{"formula": "monoclinic W2MoS4Te2", "sg": "Cm, #8", "case": "two-dimensional crystal, 1 layer thick", "xc": "HSE12s", "calculated direct band gap [eV]": 1.970}
{"formula": "tetragonal CaCo4In6", "sg": "I-42m, #121", "xc": "PBEsol", "net magnetization [μ_B/atom]": 0.28}
{"formula": "triclinic W9Mo2Si16", "sg": "P1, #1", "case": "large pair separation", "xc": "WC", "remark": "doubtful: it includes the strain energy of another functional's geometry", "energy of the pair relative to the two isolated defects [eV]": -0.610}
{"formula": "monoclinic SrCa5O6", "sg": "C2/m, #12", "case": "(010) surface plane, 5.1 Å thick film", "xc": "r2SCAN+D3(BJ)-ATM", "E_vac − E_VBM [eV]": 3.41}
{"formula": "NiAsS", "sg": "P213", "case": "neutral S-on-As antisite, 24-atom cell, from the pure elements", "xc": "PBEsol", "E_form [eV]": 0.25}
{"formula": "Cu2In2SiS6", "sg": "Cc", "case": "neutral Cu vacancy (site 1 of 2), 44-atom cell", "xc": "DD-r2SCANH", "calculated energy separation between the highest filled and lowest empty states [eV]": 0.000}
{"formula": "orthorhombic Co2NiPt2", "sg": "Amm2, #38", "xc": "PET-OMat-S (machine-learned potential)", "formation energy per atom [eV/atom]": -0.08}
{"formula": "tetragonal FePtPd2", "sg": "P4/mmm, #123", "case": "neutral Pt-site vacancy (V_Pt), 32-atom simulation cell, with respect to the elemental phases", "xc": "PBEsol", "E_form [eV]": 1.81}
{"formula": "tetragonal TaRu3Si2", "sg": "P4/mmm, #123", "case": "(101) surface plane, 11.1 Å thick film", "xc": "PET-OMat-S (machine-learned potential)", "surface energy γ [J m-2]": 2.37}
{"formula": "trigonal Y3Pd2Zn", "sg": "P-3m1, #164", "case": "(10-10) surface plane, 4.3 Å thick film", "xc": "PET-MAD-S 1.6 (machine-learned potential)", "surface energy γ [J m-2]": 1.20}
{"formula": "Y2PTe", "sg": "R-3m", "case": "neutral Te vacancy, 28-atom cell", "xc": "LDA", "near-Fermi-level density of states (DOS, window half-width ≈ 0.4 eV) [states/eV per atom]": 0.424}
{"formula": "tetragonal Y2BiO2", "sg": "I4/mmm, #139", "case": "Ta-for-Bi substitution (Ta_Bi), site fraction 1/5", "xc": "PBEsol", "near-Fermi-level density of states (DOS, window half-width ≈ 0.4 eV) [states/eV per atom]": 0.369}
{"formula": "CoPt3", "case": "(111) thin film, ca. 11 Å thick, outermost cobalt exchanged for titanium", "xc": "LDA", "near-Fermi-level density of states (DOS, window half-width ≈ 0.2 eV) [states/eV per atom]": 1.478, "DOS spin polarization near E_F [%]": -30.55, "largest single-site spin moment (m_max) [μ_B]": 1.928}
{"formula": "monoclinic ZrSnO4", "sg": "C2/c, #15", "case": "(001) surface plane, 7.6 Å thick film", "xc": "HISS", "calculated VBM–CBM gap [eV]": 4.93}
{"formula": "rhombohedral LaAg2Zn", "sg": "R-3m, #166", "case": "neutral Zn-site vacancy (V_Zn), 32-atom supercell", "xc": "PBEsol", "near-Fermi-level density of states (DOS, window half-width ≈ 0.4 eV) [states/eV per atom]": 0.655}
{"formula": "VB3", "sg": "R-3m", "case": "neutral B interstitial, 32-atom cell", "xc": "mBEEF", "near-Fermi-level density of states (DOS, window half-width ≈ 0.4 eV) [states/eV per atom]": 0.216}
{"formula": "monoclinic SrMg2Zn9", "sg": "C2/m, #12", "case": "neutral Zn-on-Mg antisite defect (Zn_Mg), 36-atom simulation cell, with respect to the elemental phases", "xc": "r2SCAN", "E_form [eV]": 0.75}
{"formula": "hexagonal HfPo", "sg": "P63/mmc, #194", "case": "(10-10) surface plane, 9.6 Å thick film", "xc": "HSEsol", "remark": "doubtful: the cells may differ in a second way, such as a distortion that only some of them made, so their differences needn't come from the stated change", "work function [eV]": 3.93}
{"formula": "Hf6AgSb2", "case": "(10-10) thin film, approximately 13 Å thick, indexed in the unit cell of the ordered structure", "xc": "HSEsol", "near-Fermi-level density of states (DOS, window half-width ≈ 0.2 eV) [states/eV per atom]": 0.613}
{"formula": "B4C2SeS", "sg": "I-4", "xc": "HSE06", "optical absorption threshold at 10 per micron [eV]": 5.004, "power reflection coefficient at 589 nm [%]": 21.42, "refractive index at 589 nm": 2.723, "imaginary part of the refractive index at 589 nm": 0.003, "refractive index at 193 nm": 4.042, "imaginary part of the refractive index at 193 nm": 0.775}
{"formula": "hexagonal Zr2In", "sg": "P63/mmc, #194", "case": "(10-10) surface plane, 8.7 Å thick film", "xc": "HSE06", "remark": "doubtful: it includes the strain energy of another functional's geometry", "surface energy γ [J m-2]": 1.88}
{"formula": "monoclinic BaSrCuO3", "sg": "C2/c, #15", "xc": "MACE-MPA-0 (machine-learned potential)", "bulk modulus [GPa]": 88}
{"formula": "tetragonal LaCoC", "sg": "P42/mmc, #131", "case": "neutral H interstitial (H_i), 24-atom simulation cell, with respect to the elemental phases", "xc": "PBEsol", "E_form [eV]": -0.71}
{"formula": "hexagonal BaFe2Al9", "sg": "P6/mmm, #191", "xc": "r2SCAN", "near-Fermi-level density of states (DOS, window half-width ≈ 0.4 eV) [states/eV per atom]": 0.568}